DFT results

bixbyite In2O3 (Ia-3), defect pair of an In vacancy and a substitutional N impurity at the O site, charge +1, spin 1/2, on the In site with 6 O at a mean 2.19 Å, about C1 symmetry, nucleus: In with 6 O at 2.14 to 2.25 Å, 3.0 Å from the atom with the most spin
functional: HSE06
remark: this charge is never the stable one
indium-115 quadrupole coupling constant eQV_zz/h: 152 MHz
ηQ: 0.30
spin density integrated over the atom's Voronoi cell: 0.009 electrons
integrated s spin density inside the atomic PAW sphere: 0.005 electrons
Np↑ − Np↓ in the atom's PAW sphere: 0.004 electrons
d-orbital spin population in the atom's PAW sphere: 0.002 electrons